Simulation summary

Sc<sub>3</sub>BeB<sub>5</sub> (P-62m) | r²SCAN | G-modulus 168 GPa | Young's modulus 381 GPa
LiCu<sub>2</sub>Bi<sub>8</sub>Sb (P3m1) | r2SCAN+rVV10 | enthalpy of formation -0.01 eV/atom
CaHgO<sub>2</sub> (R-3m) | r2SCAN+rVV10 | enthalpy of formation -1.95 eV/atom
Ca3InO (Pm-3m) | r²SCAN | maximum local magnetic moment 0.11 μ_B | μ<sub>0M</sub> 0.03 T | abs(P(E<sub>F</sub>)) 9 % | energy of the lowest non-ferromagnetic order relative to the ferromagnetic state 8 meV per magnetic atom
CuHgZnAlTe4 (I-4), bands: hse06, direction: fastest, kelvin: 300, field: 100, length: 50, height: 0.6 | ensemble Monte Carlo (on r2SCAN's valleys corrected by HSE06, with an input set by hand) (remark: with an input chosen by hand) | peak electron drift velocity 1.42 10⁷ cm/s | applied field needed to bring electrons to 90% of their highest drift velocity 8.1 kV/cm | electric field at peak electron drift velocity 11 kV/cm | electron drift velocity reduction from E<sub>peak</sub> to 2E_peak 33 % | electron drift velocity v<sub>d</sub> at E = 100 kV/cm 0.52 10⁷ cm/s | mean electron energy ⟨E⟩ (F = 100 kV/cm) 0.731 eV
AgCuZnAlSe4 (I-4) | r²SCAN | G-modulus 18 GPa | Young's modulus 50 GPa
Cu<sub>3</sub>Ta<sub>7</sub>O<sub>19</sub> (C2), temperature: 300 | Boltzmann equation in r2SCAN+U | average κ<sub>lat</sub> (r2SCAN+U, 300 K) 2.38 W/m-K | lattice thermal conductivity along the least conductive direction at 300 K (BTE, r2SCAN+U) 2.22 W/m-K | κ<sub>L</sub>,max/κ<sub>L</sub>,min at 300 K from the r²SCAN+U phonon BTE 1.17 | mean fractional phonon linewidth ⟨Γ/ω⟩ at T = 300 K from r²SCAN+U 3.3 % | coherence fraction κ<sub>C</sub>/κ<sub>L</sub> at 300 K (r2SCAN+U, BTE) 36.66 %
ZrSeS2 (P21/m) | DD-r2SCANH with spin-orbit coupling | DD-r2SCANH minimum direct gap minus fundamental gap 0.03 eV
BaSr<sub>7</sub>Ac<sub>8</sub>Ga<sub>8</sub>Ti<sub>8</sub>O<sub>48</sub> (F-43m) | PBE0 (remark: without LO-TO splitting) | ω<sub>max</sub>(Γ) 809 cm^-1
ErGa3 (Pm-3m) | r²SCAN | r2SCAN square-wire resistivity ρ (w = 8 nm, T = 300 K) 26.5 uOhm cm
Hf<sub>2</sub>ZrO<sub>3</sub>N<sub>2</sub> (Cmcm) | r²SCAN | enthalpy of formation -2.94 eV/atom
Ti<sub>2</sub>Nb (P-3m1) | r²SCAN | enthalpy of formation 0.06 eV/atom
full-Heusler MnCo<sub>2</sub>As | r²SCAN | density ρ 8.72 g/cm³ | energy above the convex hull of competing phases 60 meV/atom | cohesive energy per atom 4.08 eV/atom | density of states at the Fermi level 0.28 per eV per atom
cesium trivanadate (CsV<sub>3</sub>O<sub>8</sub>) (P2<sub>1</sub>/m), (1 0 2) slab | r2SCAN+U | surface energy γ 0.30 J/m^2
chalcopyrite NaPN<sub>2</sub> (I-42d) | the Bethe-Salpeter equation (on r2SCAN's bands) | E<sub>b</sub>^BSE (lowest singlet exciton) 0.739 eV | E(first bright exciton) − E(S<sub>1</sub>) 0.000 meV | E(first non-dark singlet) − E(S<sub>1</sub>) 0.000 meV | total oscillator strength per unit volume of the lowest-energy bright exciton 3.50 per nm³ | first bright exciton's oscillator strength in its most strongly absorbed polarisation 5.2 per nm³ | E(S<sub>1</sub>) − E(T<sub>1</sub>) 177.3 meV
CsYP2Se6 (P312, no. 149) | r2SCAN+rVV10 with independent particles and HSE06's gap | Abbe number 10.7